Computed values

Ru(0001), with a quarter layer of O in hcp hollows (2×2), C atom (bonded to 3 H and C; one of 2 alike) of intact adsorbed Hf(MeCp)2Me(OMe), coverage 0.57 per nm² by r²SCAN ΔSCF on r²SCAN+rVV10 geometries (remark: its lab check passed, but had no case like this; at best metastable, as a reacted form is lower) -> C 1s core-level binding energy (CLBE, Fermi-level reference, aligned to one measured peak) 284.49 eV
clean m-ZrO2(-111), C atom (bonded to 3 H and N; one of 6 alike) of intact adsorbed ZrCp(NMe2)3, adsorption density 0.75 nm⁻² by r²SCAN ΔSCF on r²SCAN+rVV10 geometries (remark: its lab check passed, but had no case like this) -> C 1s core ionization energy (relative to the vacuum level of the surface with no adsorbate, calibrated using one experimental peak) 290.59 eV
hydrogen-terminated 4H-SiC(000-1) with a single C–H bond on every outermost C atom, surface C atom (bonded to H and 2 Si, and to O of the adsorbate; 0.3 Å above the adsorbate-free surface's top heavy atom) beside adsorbed atomic O, adsorption density 1.02 nm⁻² by r²SCAN ΔSCF on r²SCAN+rVV10 geometries (remark: at best metastable, as a reacted form is lower; a bond of the surface opens) -> C 1s core ionization energy (relative to the vacuum level of the surface with no adsorbate, calibrated using one experimental peak) 287.88 eV, C 1s BE shift from the substrate signal 2.00 eV, ΔBE_initial(C 1s) vs. substrate peak 1.39 eV, C 1s final-state shift vs. the substrate line 0.61 eV
Ge(100)-(2×1) slab with one OH at the same end of every dimer in a row and one H at the opposite end, C atom (in C4H12NSi; bonded to 3 H and C; one of 2 alike) of the adsorbed product of the step O-H* + SiH2(NEt2)2 → O-SiH2(NEt2)* + HNEt2, adsorption density 0.78 nm⁻² by PBEsol ΔSCF on r²SCAN+rVV10 geometries (remark: its lab check passed, but had no case like this; the product may have lower forms) -> C 1s core ionization energy (relative to the vacuum level of the surface with no adsorbate, calibrated using one experimental peak) 289.60 eV
bare GaN (10-10) substrate, C atom (bonded to 3 H and In; C-In 2.24 Å; one of 2 alike) of intact adsorbed InMe3, adsorption density 1.01 nm⁻² by r²SCAN ΔSCF on r²SCAN+rVV10 geometries (remark: its lab check passed, but had no case like this; at best metastable, as a reacted form is lower) -> C 1s core ionization energy (relative to the vacuum level of the surface with no adsorbate, calibrated using one experimental peak) 288.16 eV
bare AlN(10-10), C atom (in C9H17HfN2; bonded to 3 H and N; 2.7 Å above the adsorbate-free surface's top heavy atom; one of 2 alike) of reacted HfCp(NMe2)3 (split into C9H17HfN2 (on Al and N) and C2H6N (on Al)), coverage 0.59 per nm² by r²SCAN ΔSCF on r²SCAN+rVV10 geometries (remark: its lab check passed, but had no case like this; other products may be lower) -> C 1s core ionization energy (relative to the vacuum level of the surface with no adsorbate, calibrated using one experimental peak) 290.37 eV
α-cristobalite SiO2 (101) with silanol number α_OH = 4.9 nm⁻² (single silanols), C atom (in C4H12NO3Si; bonded to 2 H, N and C) of the adsorbed product of the step O-SiH2(NEt2)* + O3 → O-SiH2(NEtCHMe-OOOH)* (earlier: SiH2(NEt2)2 binds at O-H and loses NEt2 as HNEt2), adsorption density 0.61 nm⁻² by r²SCAN ΔSCF on r²SCAN+rVV10 geometries (remark: its lab check passed, but had no case like this; the product may have lower forms) -> C 1s core ionization energy (relative to the vacuum level of the surface with no adsorbate, calibrated using one experimental peak) 291.40 eV
β-Si3N4 (0001) with surface densities of 6.0 nm⁻² for NH2 and 6.0 nm⁻² for NH, C atom (in a molecule with no bond to the surface; bonded to 2 O and C) of intact adsorbed tBuCOOH, adsorption density 0.67 nm⁻² by r²SCAN ΔSCF on r²SCAN+rVV10 geometries (remark: its lab check passed, but had no case like this; less sure, as electrons probably drifted into a level that the hole pulls down) -> C 1s core ionization energy (relative to the vacuum level of the surface with no adsorbate, calibrated using one experimental peak) 292.47 eV
hydroxylated anatase TiO2(001) at a terminal OH coverage of 4.7 nm⁻², C atom (bonded to 3 H and N; one of 2 alike) of intact adsorbed 1,3-dimethylimidazol-2-ylidene, adsorption density 0.78 nm⁻² by HSE06 ΔSCF on r²SCAN+rVV10 geometries (remark: the real surface's full reconstruction is left out; at best metastable, as a reacted form is lower) -> C 1s core ionization energy (relative to the vacuum level of the surface with no adsorbate, calibrated using one experimental peak) 291.46 eV
adsorbate-free Pd (111) facet, C atom (in C6H18N3Si; bonded to 3 H and N; 4.7 Å above the adsorbate-free surface's top heavy atom; one of 5 alike) of reacted SiH(NMe2)3 (split into C6H18N3Si (on Pd) and H (on Pd)), adsorption density 0.95 nm⁻² by RPBE ΔSCF on r²SCAN+rVV10 geometries (remark: its lab check passed, but had no case like this; other products may be lower; the hole is probably overscreened in this small cell; a charge-transfer final state, so the main line may lie higher) -> C 1s core-level binding energy (CLBE, Fermi-level reference, aligned to one measured peak) 286.09 eV
clean β-Ga2O3(010) surface, C atom (in C4H10Al; bonded to 2 H, C and Al, and to Ga of the surface) of reacted AlEt3 (split into C4H10Al (on Ga and O) and C2H5 (on Ga)), adsorption density 0.73 nm⁻² by PBEsol ΔSCF on r²SCAN+rVV10 geometries (remark: its lab check passed, but had no case like this; the surface is metastable, as it has a lower form; other products may be lower) -> C 1s core ionization energy (relative to the vacuum level of the surface with no adsorbate, calibrated using one experimental peak) 290.67 eV
monoclinic HfO2(001) hydroxylated to 7.6 bridged OH groups/nm², C atom (in C7H11HfN; bonded to 3 H and N; one of 2 alike) of the adsorbed product of the step O-H* + O-Hf(C5H5)(NMe2)2* → (O)2Hf(C5H5)(NMe2)* + HNMe2 (earlier: HfCp(NMe2)3 binds at O-H and loses NMe2 as HNMe2), adsorption density 0.95 nm⁻² by PBEsol ΔSCF on r²SCAN+rVV10 geometries (remark: its lab check passed, but had no case like this; the product may have lower forms) -> C 1s core ionization energy (relative to the vacuum level of the surface with no adsorbate, calibrated using one experimental peak) 290.18 eV
Si0.5Ge0.5(100)-(2×1), with one Cl on each dimer atom, C atom (in C4H10Al; bonded to 2 H, C and Al; one of 2 alike) of reacted AlEt3 (split into C4H10AlCl (with Cl from the slab, with no bond to the surface) and C2H5 (on Si)), coverage 0.82 per nm² by PBEsol ΔSCF on r²SCAN+rVV10 geometries (remark: its lab check passed, but had no case like this; one random arrangement of the alloy; other products may be lower) -> C 1s core ionization energy (relative to the vacuum level of the surface with no adsorbate, calibrated using one experimental peak) 288.48 eV
bare Cu(111), C atom (in C4H10AlO; bonded to H, O and 2 C) of the adsorbed product of the step AlMe2(OiPr) → AlMe(OiPr)* + Me*, coverage 1.14 per nm² by PBEsol ΔSCF on r²SCAN+rVV10 geometries (remark: its lab check passed, but had no case like this; the product may have lower forms) -> C 1s core-level binding energy (CLBE, Fermi-level reference, aligned to one measured peak) 286.36 eV
Al2O3 (amorphous, 7.2 surface OH per nm²), C atom (bonded to 3 H and C; one of 9 alike) of intact adsorbed Ta(NtBu)(NEt2)3, adsorption density 0.45 nm⁻² by r²SCAN ΔSCF on r²SCAN+rVV10 geometries (remark: its lab check passed, but had no case like this; one small patch, and a learned potential made the glass; the surface is metastable, as it has a lower form; at best metastable, as a reacted form is lower) -> C 1s core ionization energy (relative to the vacuum level of the surface with no adsorbate, calibrated using one experimental peak) 289.47 eV
clean (10-10) surface of wurtzite ZnO, C atom (in C3H7O; bonded to H, O and 2 C) of the adsorbed product of the step Ti(OiPr)4 → Ti(OiPr)3* + OiPr*, adsorption density 0.75 nm⁻² by r²SCAN ΔSCF on r²SCAN+rVV10 geometries (remark: its lab check passed, but had no case like this; the product may have lower forms) -> C 1s core ionization energy (relative to the vacuum level of the surface with no adsorbate, calibrated using one experimental peak) 290.89 eV
adsorbate-free Pt (111) facet, C atom (in C9H15Pt; bonded to H, 2 C and Pt, and to Pt of the surface; one of 2 alike) of the adsorbed product of the step Pt(MeCp)Me3 → C9H15Pt* + H* (Pt(MeCp)Me3 dissociates at a C-H bond of the ring's methyl), adsorption density 0.94 nm⁻² by RPBE ΔSCF on r²SCAN+rVV10 geometries (remark: its lab check passed, but had no case like this; the program warned about the relaxation's electronic state; the product may have lower forms) -> C 1s core-level binding energy (CLBE, Fermi-level reference, aligned to one measured peak) 284.48 eV
bare W(110), C atom (bonded to H and 2 C, and to 3 W of the surface) of intact adsorbed ZrCp(NMe2)3, coverage 0.88 per nm² by PBEsol ΔSCF on r²SCAN+rVV10 geometries (remark: its lab check passed, but had no case like this; partly dissociated, with a bond stretched by over 18%) -> C 1s core-level binding energy (CLBE, Fermi-level reference, aligned to one measured peak) 284.84 eV
bare MgO (100) substrate, C atom (bonded to 3 H and N; one of 4 alike) of intact adsorbed SiMe2(NMe2)2, adsorption density 0.71 nm⁻² by HSE06 ΔSCF on r²SCAN+rVV10 geometries (remark: its lab check passed, but had no case like this) -> C 1s core ionization energy (relative to the vacuum level of the surface with no adsorbate, calibrated using one experimental peak) 290.69 eV
hydroxylated bixbyite Y2O3(111), with 3.1 bridging OH per nm², C atom (in C5H7O2; bonded to O and 2 C; one of 2 alike) of reacted acetylacetone (enol) (split into C5H7O2 (on Y) and H (on O)), coverage 0.52 per nm² by HSE06 ΔSCF on r²SCAN+rVV10 geometries (remark: its lab check passed, but had no case like this; other products may be lower; less sure, as electrons probably drifted into a level that the hole pulls down) -> C 1s core ionization energy (relative to the vacuum level of the surface with no adsorbate, calibrated using one experimental peak) 291.44 eV
bare cubic TaN(100), distorted, C atom (bonded to H, 2 C and Co; one of 4 alike) of intact adsorbed CoCp2, coverage 0.65 per nm² by RPBE ΔSCF on r²SCAN+rVV10 geometries (remark: its lab check passed, but had no case like this; the thin slab distorts; the surface is metastable, as it has a lower form; partly dissociated, with a bond stretched by over 18%; the slab is probably too thin, so it may be 0.4 eV off) -> C 1s core-level binding energy (CLBE, Fermi-level reference, aligned to one measured peak) 284.21 eV
Ta2O5 (amorphous, 4.7 surface OH per nm²), C atom (in C4H14N2OZr; bonded to 3 H and N; one of 4 alike) of the adsorbed product of the step O-Zr(NMe2)3* + H2O → O-Zr(NMe2)2(OH)* + HNMe2 (earlier: Zr(NMe2)4 binds at O-H and loses NMe2 as HNMe2), adsorption density 0.79 nm⁻² by HSE06 ΔSCF on r²SCAN+rVV10 geometries (remark: its lab check passed, but had no case like this; one small patch, and a learned potential made the glass; the surface is metastable, as it has a lower form; one NMe2 had taken a further hydrogen beforehand, which the equation doesn't show; the product may have lower forms) -> C 1s core ionization energy (relative to the vacuum level of the surface with no adsorbate, calibrated using one experimental peak) 290.65 eV
bare TiN (100) substrate, C atom (in C9H17N2Zr; bonded to H, 2 C and Zr; one of 5 alike) of the adsorbed product of the step ZrCp(NMe2)3 → Zr(C5H5)(NMe2)2* + NMe2*, adsorption density 0.86 nm⁻² by r²SCAN ΔSCF on r²SCAN+rVV10 geometries (remark: its lab check passed, but had no case like this; the program warned about the relaxation's electronic state; the product may have lower forms) -> C 1s core-level binding energy (CLBE, Fermi-level reference, aligned to one measured peak) 285.23 eV
adsorbate-free Co (0001) facet, C atom (bonded to H and 2 C, and to Co of the surface; C-C 1.43 to 1.44 Å, C-surface Co 2.36 Å; one of 2 alike) of intact adsorbed PhSH, adsorption density 1.19 nm⁻² by RPBE ΔSCF on r²SCAN+rVV10 geometries (remark: its lab check passed, but had no case like this; at best metastable, as a reacted form is lower) -> C 1s core-level binding energy (CLBE, Fermi-level reference, aligned to one measured peak) 284.79 eV
adsorbate-free Mo (110) facet, C atom (bonded to N and 3 C; one of 2 alike) of intact adsorbed Mo(NtBu)2(NMe2)2, adsorption density 0.65 nm⁻² by RPBE ΔSCF on r²SCAN+rVV10 geometries (remark: its lab check passed, but had no case like this; at best metastable, as a reacted form is lower) -> C 1s core-level binding energy (CLBE, Fermi-level reference, aligned to one measured peak) 286.04 eV
adsorbate-free Ir (111) facet, C atom (in C5O5W; bonded to O and W, and to Ir of the surface; one of 2 alike) of the adsorbed product of the step W(CO)6 → W(CO)5* + CO*, adsorption density 0.98 nm⁻² by r²SCAN ΔSCF on r²SCAN+rVV10 geometries (remark: its lab check passed, but had no case like this; the product may have lower forms) -> C 1s core-level binding energy (CLBE, Fermi-level reference, aligned to one measured peak) 285.47 eV
amorphous InGaZnO4 with 6.9 OH per nm², C atom (in C12H33N4Zr; bonded to 3 H and N; one of 4 alike) of reacted Zr(NEtMe)4 (turned into C12H33N4Zr (with H from the slab, on Ga and O)), coverage 0.43 per nm² by HSE06 ΔSCF on r²SCAN+rVV10 geometries (remark: its lab check passed, but had no case like this; one small patch, and a learned potential made the glass; the surface is metastable, as it has a lower form; other products may be lower) -> C 1s core ionization energy (relative to the vacuum level of the surface with no adsorbate, calibrated using one experimental peak) 289.96 eV
silicon (100) surface in the 2×1 reconstruction with one fluorine atom bonded to each dimer atom, C atom (in C2H5; bonded to 3 H and C) of reacted AlEt3 (split into C4H10AlF (with F from the slab, on F) and C2H5 (on Si)), adsorption density 0.85 nm⁻² by HSE06 ΔSCF on r²SCAN+rVV10 geometries (remark: its lab check passed, but had no case like this; other products may be lower) -> C 1s core ionization energy (relative to the vacuum level of the surface with no adsorbate, calibrated using one experimental peak) 290.40 eV
bare In0.5Ga0.5As(110), C atom (bonded to H and 2 C; one of 3 alike) of intact adsorbed pyridine, coverage 0.69 per nm² by PBEsol ΔSCF on r²SCAN+rVV10 geometries (remark: its lab check passed, but had no case like this; the alloy is an ordered stand-in; less sure, as electrons probably drifted into a level that the hole pulls down) -> C 1s core ionization energy (relative to the vacuum level of the surface with no adsorbate, calibrated using one experimental peak) 290.29 eV
hydroxyl-covered hexagonal La2O3(0001) bearing 10.0 OH groups per square nanometer, C atom (in C6H17HfN2O; bonded to 3 H and N; one of 2 alike) of the adsorbed product of the step O-Hf(NEtMe)3* + H2O → O-Hf(NEtMe)2(OH)* + HNEtMe (earlier: Hf(NEtMe)4 binds at O-H and loses NEtMe as HNEtMe), adsorption density 0.83 nm⁻² by PBEsol ΔSCF on r²SCAN+rVV10 geometries (remark: its lab check passed, but had no case like this; one of several forms of this termination; the surface is metastable, as it has a lower form; the product may have lower forms; a little less sure, as it converged slowly) -> C 1s core ionization energy (relative to the vacuum level of the surface with no adsorbate, calibrated using one experimental peak) 289.21 eV
adsorbate-free Ta (110) facet, C atom (in CH3; bonded to 3 H, and to 3 Ta of the surface) of reacted AlMe3 (split into C2H5Al (on Ta), H (on Ta) and CH3 (on Ta)), adsorption density 0.81 nm⁻² by RPBE ΔSCF on r²SCAN+rVV10 geometries (remark: its lab check passed, but had no case like this; other products may be lower) -> C 1s core-level binding energy (CLBE, Fermi-level reference, aligned to one measured peak) 284.17 eV